Computed values

We ran DFT-r2SCAN on Li$_{3}$TaO$_{4}$ in #31 and found that its net magnetization is 0.0 Bohr magnetons per atom.

We ran r2SCAN+rVV10 on Na$_{2}$ZrSe$_{3}$ in #12 and found that its net magnetization is 0.0 Bohr magnetons per atom.